Crystal	Case	Method	Result
gaseous SbH2(OtBu)	name: (tert-butoxo)dihydridoantimony	ωB97X-D3(BJ)	q_Hirshfeld(Sb) 0.33 e; Hirshfeld partial charge of each terminal H ligand at the Sb center -0.07 e; t-butoxide ligand charge (Hirshfeld) -0.20 e
gaseous SbCl3(PMe3)⁺	doublet, in loosely held pieces, cation of: trichloro(trimethylphosphine)antimony	ωB97X-D3(BJ)	q_Hirshfeld(Sb) 0.59 e; per-atom Cl Hirshfeld charge -0.12 e; Hirshfeld spin population on the Sb atom 0.01; Hirshfeld spin population ρ_spin of each Cl 0.03